Task: estimate the GGA-PBEsol result for Sc2Pd2Sn (R-3m) (remark: without LO-TO splitting).
Answer: highest zone-center phonon 245 cm⁻¹

Task: estimate the Stillinger-Weber (force field) result for CdZn4Se3Te2 (Imm2) (remark: without LO-TO splitting).
Answer: highest zone-center phonon 320 cm⁻¹

Task: estimate the Stillinger-Weber (force field) result for Cd4ZnS5 (R3m) (remark: without LO-TO splitting).
Answer: highest zone-center phonon 441 cm⁻¹

Q: What does GGA-PBEsol give for RuRhNi2 (I-4m2) (remark: without LO-TO splitting)?
A: The highest zone-center phonon is 268 cm⁻¹.

Q: What does GGA-PBEsol give for NaHgSe (C2/m) (remark: doubtful: it relaxed to a cell whose proportions differ from the given one's by over 8%; without LO-TO splitting)?
A: The highest zone-center phonon is 227 cm⁻¹.

Task: estimate the GGA-PBEsol result for Ta3Cu2Al3 (P3m1) (remark: without LO-TO splitting).
Answer: highest zone-center phonon 345 cm⁻¹

Q: What does MACE-MPA-0 (machine-learned potential) give for ScAuIn (P-6m2) (remark: without LO-TO splitting)?
A: The highest zone-center phonon is 181 cm⁻¹.

Task: estimate the GGA-PBEsol result for HfTaAu (P4/nmm) (remark: without LO-TO splitting).
Answer: highest zone-center phonon 172 cm⁻¹

Q: What does PET-OMAD-S (machine-learned potential) give for Sb4Se3Te3 (Immm) (remark: without LO-TO splitting)?
A: The highest zone-center phonon is 153 cm⁻¹.

Q: What does MACE-MPA-0 (machine-learned potential) give for Co8N (Fm-3m) (remark: without LO-TO splitting)?
A: The highest zone-center phonon is 519 cm⁻¹.

Q: What does GGA-PBEsol give for Cu2HgSiS3Se (Cm) (remark: without LO-TO splitting)?
A: The highest zone-center phonon is 487 cm⁻¹.

Q: What does GGA-PBEsol give for Ba2Cu3Se2O2 (I4/mmm) (remark: without LO-TO splitting)?
A: The highest zone-center phonon is 426 cm⁻¹.

Q: What does MACE-MPA-0 (machine-learned potential) give for CoCu2Al2 (I4mm) (remark: without LO-TO splitting)?
A: The highest zone-center phonon is 290 cm⁻¹.

Q: What does SevenNet-l3i5 (machine-learned potential) give for Mn3Co (P4/mmm) (remark: doubtful: it relaxed to a cell whose proportions differ from the given one's by over 8%; without LO-TO splitting)?
A: The highest zone-center phonon is 358 cm⁻¹.

Q: What does PET-MAD-S 1.6 (machine-learned potential) give for K4AgCl5 (I4) (remark: without LO-TO splitting)?
A: The highest zone-center phonon is 190 cm⁻¹.

Q: What does rVV10 give for ZrSn2S2Se4 (Cm) (remark: without LO-TO splitting)?
A: The highest zone-center phonon is 290 cm⁻¹.